{"formula": "PtNiSi4", "sg": "R-3m", "xc": "HSE06", "formation energy [eV per atom]": -0.39}
{"formula": "Mg2AgSb", "sg": "Fm-3m", "xc": "sX-LDA", "calculated band gap [eV]": 0.00}
{"formula": "Ti4Ni3", "sg": "P6/mmm", "xc": "PBEsol", "formation energy [eV per atom]": -0.37}
{"formula": "SnGe6Si", "sg": "P3m1", "xc": "r2SCAN", "volume [Å³ per atom]": 23.9}
{"formula": "corundum V2O3", "sg": "R-3c", "case": "-2% biaxial strain parallel to (10-10)", "xc": "PBEsol", "lowest optical phonon at the zone centre (negative if imaginary) [cm⁻¹]": 211.6}
{"formula": "La2CuZn", "sg": "Pmm2", "xc": "mBEEF", "formation energy [eV per atom]": -0.26}
{"formula": "PdCo8", "sg": "I4/mmm", "case": "+1% biaxial strain parallel to (001)", "xc": "r2SCAN+rVV10", "volume [Å³ per atom]": 11.3}
{"formula": "CdV2Te4", "sg": "C2/m", "xc": "HSE12", "calculated band gap [eV]": 0.00}
{"formula": "LaCuRhGe2", "sg": "I-4m2", "xc": "r2SCAN", "density [g/cm³]": 8.073, "mean distance to the nearest neighbour [Å]": 2.632, "lattice constant a [Å]": 4.259, "lattice constant c [Å]": 10.22, "mean distance from the Rh site to its 4 nearest neighbours [Å]": 2.470}
{"formula": "Pb5S3Te2", "sg": "C2/m", "xc": "optB88-vdW", "formation energy [eV per atom]": -0.60}
{"formula": "B5N3PAs", "sg": "Imm2", "case": "+1.5% biaxial strain parallel to (100)", "xc": "r2SCAN", "lattice constant a [Å]": 2.852, "lattice constant b [Å]": 2.920, "lattice constant c [Å]": 20.54, "density [g/cm³]": 3.922, "mean distance to the nearest neighbour [Å]": 1.738, "shortest distance from As to its first shell of neighbours [Å]": 1.950}
{"formula": "TiMoRu3Ir3", "sg": "P4mm", "case": "in the TiMoRu3Ni3 lattice", "xc": "HSEsol+SOC", "calculated band gap [eV]": 0.00}
{"formula": "Ta3In", "sg": "Pm-3n", "xc": "r2SCAN", "volume [Å³ per atom]": 18.6}
{"formula": "Mg7Se2Te5", "sg": "R3m", "xc": "PET-MAD-S 1.6 (machine-learned potential)", "formation energy [eV per atom]": -1.17}
{"formula": "cubic antiperovskite Sr3PbO", "xc": "HSE06", "calculated smallest direct gap [eV]": 0.168}
{"formula": "K2CoF2Br2", "sg": "C2/m", "case": "+2% biaxial strain in the (001) plane", "xc": "HSE06", "longest distance from F to its first shell of neighbours [Å]": 1.928, "strain normal to the (001) plane [%]": -1.761}
{"formula": "Ba2SeTe", "sg": "R3m", "xc": "MS0", "energy relative to the R-3m structure [meV/atom]": 86.90}
{"formula": "Ga2BP3", "sg": "P3m1", "case": "under uniaxial strain of -1.2% in the [0001] direction", "xc": "LDA", "calculated smallest direct gap [eV]": 0.872}
{"formula": "Al2Sn4O11", "sg": "P-1", "xc": "HSE06+D3(BJ)", "electron effective mass [electron masses]": 0.32}
{"formula": "AlInN2", "sg": "P-4m2", "xc": "PBE0", "calculated band gap [eV]": 2.94, "expt.": "Al0.5In0.5N (alloy, wurtzite, P63mc): optical gap 2.56 eV (film, sputtered on sapphire, degenerate n-type 10^20-10^21 cm-3, Burstein-Moss shifted)"}
{"formula": "TiNiGa", "sg": "I4mm", "xc": "r2SCAN", "remark": "without LO-TO splitting", "highest zone-center phonon [cm⁻¹]": 265}
{"formula": "SrLaO4", "sg": "Cm", "xc": "HSE06", "remark": "doubtful: a missing or small moment may come from starting with too little spin, or none", "density of states within about 0.2 eV of the Fermi level [states/eV per atom]": 0.447}
{"formula": "LaMg2Zn2", "sg": "I4/mmm", "xc": "LDA", "density of states within about 0.2 eV of the Fermi level [states/eV per atom]": 0.891}
{"formula": "AsSeBr", "sg": "P21/m", "xc": "B3LYP", "calculated band gap [eV]": 2.05}